* HgCdTe2 [I-42d]: r²SCAN+rVV10 modulus of elasticity in shear 13.5 GPa, Young modulus 36.5 GPa, Poisson's ratio σ 0.36, mass density 6.81 g/cm³, bulk modulus 42.9 GPa, universal anisotropic index 1.2
* CaFe2P2 [I4/mmm]: DFT (r2SCAN) optical absorption per unit volume of a small spherical particle in water between 400 and 700 nm 19 μm²/μm³, optical absorption per unit volume of a small spherical particle in water between 700 and 1350 nm 4.8 μm²/μm³
* ZrTiGa2 [P4/mmm]: DFT (r2SCAN) mean Bader effective charge Q_B of Zr 1.00 e, mean Bader effective charge Q_B of Ti 0.96 e, mean Bader effective charge Q_B of Ga -0.98 e
* CaSc2 [P4/nmm]: DFT (r2SCAN) enthalpy of formation 0.11 eV atom⁻¹
* YMg2Bi2 [P-3m1]: r²SCAN+rVV10 total DOS at the Fermi energy calculated with SOC 0.44 per eV per atom
* Na2MgZrSe4 [P2/m]: r²SCAN + SOC energy separation of the spin-split valence bands 0.00 meV, valence-band spin-splitting coefficient α 0.00 eV Å, conduction-band spin splitting Δ_c 0.00 meV, conduction-band spin-splitting constant α 0.00 eV Å
* YCuO3 [Pbcm]: DFT (r2SCAN) elastic modulus c44 67.3 GPa, elastic modulus c55 43.5 GPa, elastic modulus c66 81.9 GPa
* Mg2ZrIn5 [I4/mmm]: DFT (r2SCAN) electric field gradient (EFG) V_zz at magnesium nuclei 0.92 ×10²¹ V/m², (V_xx − V_yy)/V_zz at the Mg site 0.74, absolute value of eQV_zz/h at the magnesium nucleus 4.43 MHz, highest pure quadrupole resonance frequency of magnesium 1.22 MHz, electric field gradient (EFG) V_zz at zirconium nuclei -1.82 ×10²¹ V/m², (V_xx − V_yy)/V_zz at the Zr site 0.00
* Ca2VIr3 [P63/mmc]: DFT (r2SCAN) Ca 3d projected DOS at the Fermi level (states/eV per Ca atom) 0.19, V 3d projected DOS at the Fermi level (states/eV per V atom) 1.31, Ir 5d projected DOS at the Fermi level (states/eV per Ir atom) 0.46
* Na2LiIrCl6 [R3]: DFT (r2SCAN) cell volume per atom 23.7 Å³ per atom
* Ni5Pt3 [P4/mmm]: DFT (r2SCAN) unscreened Drude plasma frequency ħω_p 6.67 eV, minimum Drude plasma frequency over polarization directions 5.88 eV, −Re(ε)/Im(ε) at a wavelength of 633 nm 0.80, solar-weighted absorptance of an optically thick sample 26 %, light transmittance τ_v of a 10 nm layer 21 %, width of the hyperbolic frequency range 0.00 eV
* KV3O8 [P21/m]: DFT (r2SCAN) mean Bader effective charge Q_B of K 0.91 e, mean Bader effective charge Q_B of V 2.29 e, mean Bader effective charge Q_B of O -0.97 e
* KAgPuSe3 [Cmcm]: r²SCAN+rVV10 cell volume per atom 27.0 Å³ per atom
* Ba4Mg3Ag [P4/mmm]: DFT (r2SCAN) d_NN(Ba–Ag) 3.60 Å, d_NN(Ba–Mg) 3.76 Å
* NbV2Ga2 [C2/m]: DFT (r2SCAN) cell volume per atom 14.9 Å³ per atom
* ScAu8Zn2 [C2/m]: DFT (r2SCAN) average interband dielectric loss factor ε″ over the 800–2500 nm band 48
* Sr2Ni2Zn [C2/c]: DFT (r2SCAN) mean Bader effective charge Q_B of Sr 1.22 e, mean Bader effective charge Q_B of Ni -0.98 e, mean Bader effective charge Q_B of Zn -0.48 e
* Cu2ZnGeSe2S2 [Pmn21]: DFT (r2SCAN) K_0 74 GPa
* Ca3Ir8B6 [Fmmm]: DFT (r2SCAN) imaginary part of the dielectric constant due to interband transitions at 3 eV 14, imaginary part of the dielectric constant due to interband transitions at 5 eV 8.3
* Sc2BC2 [I4/mmm]: DFT (r2SCAN) Sc 3d orbital occupancy per atom 1.7, barycentre of the filled part of the Sc 3d band referenced to the Fermi energy -2.93 eV, B 2p orbital occupancy per atom 2.4, C 2p orbital occupancy per atom 3.5, barycentre of the filled part of the C 2p band referenced to the Fermi energy -3.50 eV
* C17H16N2O5 [Cc]: r²SCAN+rVV10 shifted to the HSE06 gap static index of refraction (electronic only) 1.75, clamped-ion dielectric permittivity ε(∞) 3.05, refractive index at 589 nm 1.80, optical anisotropy Δn in the long-wavelength limit 0.227, birefringence Δn at 589 nm 0.265, photon energy at which the direct absorption coefficient reaches 1 μm⁻¹ 2.50 eV
* Cu11Al9 [C2/m]: DFT (r2SCAN) Cu 3d orbital occupancy per atom 9.7, barycentre of the filled part of the Cu 3d band referenced to the Fermi energy -3.97 eV, Al 3p orbital occupancy per atom 2.5, barycentre of the filled part of the Al 3p band referenced to the Fermi energy -3.95 eV
* RhPtZn4 [C2/m]: DFT (r2SCAN) (remark: metallic, and in good metals electrons carry most of the heat) K/G 3.28, longitudinal wave velocity 4.47 km s⁻¹, transverse elastic wave velocity v_t 2.08 km s⁻¹, mean sound speed 2.34 km s⁻¹, T_D 291 K, κ_min 0.83 W/mK
* CuPd2O5 [C2/c]: r²SCAN+U Cu 3d orbital occupancy per atom 9.2, copper 3d band centre (filled states only, valence band top at zero) -3.56 eV, Pd 4d orbital occupancy per atom 7.9, palladium 4d band centre (filled states only, valence band top at zero) -4.06 eV, O 2p orbital occupancy per atom 4.9, oxygen 2p band centre (filled states only, valence band top at zero) -3.62 eV